Computed values

Hg2Zn3Te5 [Cm], (010) surface, 8.8 Å film by DFT (r2SCAN) => ionization energy 5.3 eV
YGe2NbO6 [Amm2], (010) surface, 9.3 Å film by DFT (LDA) => ionization energy 6.3 eV
cubic Mg2Si, (111)-oriented surface, 3.7 Å slab by HSE06@PBE => ionization energy 3.9 eV
AlCsTe2 [I4/mcm, #140], (100)-oriented surface, 4.5 Å slab by LAK => ionization energy 5.1 eV
Tl2PdBr2Cl4 [I4/mmm, #139], (100)-oriented surface, 13.9 Å slab by HSEsol => ionization energy 7.7 eV
Bi2Sb2S3Te3, 2D sheet by r2SCAN+rVV10 => ionization energy 5.3 eV
V3Mg2O8 [C2/m, #12], (100)-oriented surface, 9.8 Å slab by hybrid DFT (HSE06) (remark: doubtful: the cell isn't fully relaxed) => ionization energy 4.6 eV
Pb5STe4 [C2/m, #12], (010)-oriented surface, 4.5 Å slab by DFT-PBEsol => ionization energy 4.5 eV